r2SCAN meta-GGA gives Ga3AgPd4Sr2 in P-4m2 an interband imaginary permittivity ε″ at 0.5 eV of 72, an interband imaginary permittivity ε″ at 0.75 eV of 49, an interband imaginary permittivity ε″ at 1 eV of 37, an interband imaginary permittivity ε″ at 1.25 eV of 23, an interband imaginary permittivity ε″ at 1.5 eV of 17 and an interband imaginary permittivity ε″ at 2 eV of 9.6.
r2SCAN meta-GGA gives Sc2PdS in Cmcm an interband imaginary permittivity ε″ at 0.5 eV of 47, an interband imaginary permittivity ε″ at 0.75 eV of 32, an interband imaginary permittivity ε″ at 1 eV of 20, an interband imaginary permittivity ε″ at 1.25 eV of 12, an interband imaginary permittivity ε″ at 1.5 eV of 12 and an interband imaginary permittivity ε″ at 2 eV of 11.